DFT results

* LiCuF4 (space group P21/c): r²SCAN formation energy -2.1 eV per atom
* PdNi₂Si₂ (space group C2/m): r²SCAN formation energy -0.5 eV per atom
* Sn₂SrO₃ (space group Pcca): r²SCAN+rVV10 formation energy -2.0 eV per atom
* VPt2Au (space group P4/mmm): r²SCAN formation energy -0.4 eV per atom
* PrLaO₂Br₂ (space group P4mm): r²SCAN+rVV10 formation energy -3.3 eV per atom
* Pu₂LiCs₃Br₉ (space group P3̄m1): r²SCAN+U formation energy -2.0 eV per atom
* InZr₃Sc₃ (space group P6₃/m): r²SCAN formation energy -0.1 eV per atom
* HgCsI (space group P3̄m1): r²SCAN+rVV10 formation energy -1.0 eV per atom
* Rh₄Lu₅Ge₁₀ (space group P4/mbm): r²SCAN formation energy -0.8 eV per atom
* Zn₃ScP₃ (space group P6₃/mmc): r²SCAN formation energy -0.7 eV per atom
* Al₂Ga₅Zn₂ (space group P1̄): r²SCAN formation energy 0.1 eV per atom
* RhCa₃Ba (space group Pmma): r²SCAN formation energy -0.2 eV per atom
* UMg₂Ag₃Se₆ (space group C2/m): r²SCAN formation energy -0.9 eV per atom
* OsLuSr₂O₆ (space group P2₁/c): r²SCAN formation energy -2.8 eV per atom
* Ni₂Ca₃Si₄O₁₄ (space group C2/c): r²SCAN+U formation energy -2.8 eV per atom
* PuBaO₃ (space group Pm3̄m): r²SCAN+U formation energy -3.3 eV per atom [expt.: PuBaO3 (phase not stated): formation enthalpy -1654.2 kJ/mol (single crystal, 298 K, calorimetry)]
* Al₃CuSc₂ (space group R3̄m): r²SCAN formation energy -0.5 eV per atom
* Ni₄O₉P₂ (space group P2₁/c): r²SCAN+U formation energy -1.9 eV per atom
* CaSiCl (space group R3̄m): r²SCAN+rVV10 formation energy -1.6 eV per atom
* Cs2Li2USe4 (space group C2/m): r²SCAN+rVV10 formation energy -1.6 eV per atom
* Cs2WCl4F2 (space group C2/m): r²SCAN+U+rVV10 formation energy -2.1 eV per atom
* Au₂Ca₂Ba₃ (space group C2/m): r²SCAN formation energy -0.5 eV per atom
* CdPuO₈Te₂ (space group C2/m): r²SCAN+rVV10 formation energy -1.7 eV per atom
* Mn₂P₄O₁₃ (space group C2/c): r²SCAN+U+rVV10 formation energy -2.3 eV per atom